monoclinic K2NbCl2Br4 (C2/m, no. 12)
functional: r²SCAN
calculated band-gap energy: 0.00 eV

Ba2MoO4 (I4/mmm), neutral Mo vacancy, 35-atom cell
functional: vdW-DF2
average DOS within approximately ±0.4 eV of the Fermi level: 0.324 states/eV per atom

Heusler NbRu2Al, Mn dopant on a Nb site (MnNb), on 1 of 8 sublattice sites
functional: OFR2
average DOS within approximately ±0.4 eV of the Fermi level: 0.164 states/eV per atom
near-EF spin polarization: 42.48 %
net spin magnetic moment per cell: 2.07 Bohr magnetons
maximum spin magnetic moment on a single atom: 2.705 Bohr magnetons

PtAs2 (Pa-3)
functional: HSE06
calculated band-gap energy: 0.68 eV
experiment: band gap = 0.8 eV (polycrystal, thermal gap, approximate, sintered sample, from 700-1000 K data, resistivity vs temperature)

tetragonal ZrPdIn5 (P4/mmm, no. 123), neutral Zr antisite on the Pd site (ZrPd), 28-atom cell, μi = μi(pure element)
functional: r²SCAN
formation energy E_f: 1.56 eV

cubic Rb3Bi(110) surface, 9.5 Å slab
functional: HSE06
calculated band-gap energy: 0.18 eV

tetradymite-type Sb2SeTe2, Cl dopant on a Te site (ClTe), on 1 of 14 sublattice sites
functional: r2SCAN+D3(BJ)
lattice parameter along the a axis: 4.233 Å
c-axis length: 30.04 Å
⟨dNN⟩ (dopant site, 3-fold coordination): 2.993 Å
ΔV_atom/V_atom: -0.077 %

MnAuAg (I4mm), (100) surface, 5.0 Å film
functional: HSEsol
net spin moment: 1.58 μB/atom

monoclinic HgZnSSe(010) surface (Pm, no. 6), 14.1 Å slab
functional: vdW-DF2
ionization potential (IP): 5.83 eV

tetragonal V5Mo3(110) surface (P4/mmm, no. 123), 10.7 Å slab
functional: r²SCAN
E_vac − EF: 4.72 eV

hexagonal Mg4IrPdIn2 (P-6m2, no. 187)
functional: HSE06
remark: doubtful: it includes the strain energy of another functional's geometry
formation enthalpy: -0.45 eV atom⁻¹

RaBe2P2 (I4/mmm), (100) surface, 5.6 Å film
functional: HISS
calculated lowest direct bandgap: 0.855 eV

tetragonal Mg4Pt5Al(110) surface (P4/mmm, no. 123), 8.3 Å slab
functional: r²SCAN
average DOS within approximately ±0.2 eV of the Fermi level: 0.355 states/eV per atom

YbCuSb2, (100) film, about 13 Å thick, with Lu for the outermost Yb
functional: LDA
average DOS within approximately ±0.2 eV of the Fermi level: 0.444 states/eV per atom

orthorhombic Zn4SSe2Te (Amm2, no. 38), neutral interstitial Zn (Zn_i), periodic cell with 32 atoms
functional: DD-RSH-CAM
calculated largest energy gap near the Fermi level: 1.506 eV
calculated energy gap between occupied and unoccupied states: 1.506 eV

orthorhombic Mg8Ag2In(010) surface (Imm2, no. 44), 14.2 Å slab
functional: HSE06
remark: doubtful: it includes the strain energy of another functional's geometry
surface energy σ: 0.75 J/m^2

hexagonal KZnSb (P-6m2, no. 187), Li dopant on a Zn site (LiZn), on 1 of 8 sublattice sites
functional: r2SCAN+D3(BJ)
remark: doubtful
net spin magnetic moment per cell: 0.317 Bohr magnetons
maximum spin magnetic moment on a single atom: 0.038 Bohr magnetons

SrRh2Ga2 (P4/nmm)
functional: PBEsol
average volume per atom: 18.6 Å³/atom

Ni5GeS2 (I4/mmm), sheet, 1 layer
functional: HISS
average DOS within approximately ±0.2 eV of the Fermi level: 0.344 states/eV per atom

tetragonal ZrNi2Cu(100) surface (I4/mmm, no. 139), 5.7 Å slab
functional: HSE03+SOC
E_vac − EF: 3.87 eV

Sr2Pt6BSb (R-3m), C substituting for B, 1 in 4
functional: BEEF-vdW
substitutional energy: 1.85 eV

orthorhombic ordered CdS0.4Te0.6(100) surface (Imm2, no. 44), 6.6 Å slab
functional: PBEsol
surface energy σ: 0.32 J/m^2

rhombohedral ZrCo3B2 (R-3m, no. 166), Ti dopant on a Zr site (TiZr) (site 1 of 2), on 1 of 6 sublattice sites
functional: LDA
remark: doubtful: it includes the strain energy of another functional's geometry
substitutional energy: 0.21 eV

rhombohedral Al3GaSb3As (R3m, no. 160), Hg dopant on a Ga site (HgGa), on 1 of 4 sublattice sites
functional: PBEsol
calculated largest energy gap near the Fermi level: 0.260 eV
calculated energy gap between occupied and unoccupied states: 0.000 eV